Simulation summary

crystal & case & method & remark & result \\
\hline
Ru(0001) with its terrace covered by 4.0 Cl per nm² & etch step *RuCl2 + *Cl → RuCl3(g) (the Ru is an adatom, and takes Cl from the terrace), simulation cell with a 1.01 nm² cross-section parallel to the surface & rev-vdW-DF2//r²SCAN+rVV10 & not checked against measurements; other bonds change too & reaction energy (to the adsorbed products, before desorption) 0.40 eV \\
splitting of MoO(OH)Br2* into co-products MoOBr2* and OH* on the (111) face of molybdenum & - & RPBE//rev-vdW-DF2 & this method puts whole depositions too far uphill & reaction energy (each species adsorbed separately) -0.58 eV \\
the reaction CH3C(O)2CHC(CH2)O* + O* → CH3C(O)2CC(CH2)O* + OH* on Rh(211) & - & rev-vdW-DF2 & not checked against measurements & reaction energy (each species adsorbed separately) -0.10 eV \\
W (110), bare & reaction HfCp(NMe2)3 → Hf(C5H5)(NMe2)2* + NMe2* (HfCp(NMe2)3 = (cyclopentadienyl)tris(dimethylamido)hafnium) at a full inhibitor layer of butyl(dimethylamino)dimethylsilane (bound by SiMe2(nBu)(NMe2) → SiC8H20N* + ½ H2; 2.0 per nm²), less one molecule per cell,, cell footprint 1.48 nm² & optB88-vdW//r²SCAN+rVV10 & not checked against measurements; other bonds change too & reaction energy (from the separated reactants to the adsorbed products) -1.89 eV \\